First-principles data

SiO2(101) (α-cristobalite, 4.9 single silanols/nm²), band of the O-H stretch of hydrogen-bonded OH bonded to Si (the lower in wavenumber of 2 such; one mode per cell) at the reacting site before the step Sn-O-H* + HfCl4 → Sn-O-HfCl3* + HCl (earlier: SnCl4 binds at O-H and loses Cl as HCl, then H2O replaces the grafted group's Cl with OH, releasing HCl (three times)), cell area 1.6 nm² by r2SCAN+rVV10 (remark: not checked against measurements) → IR intensity per cell with the field normal to the surface 130 km/mol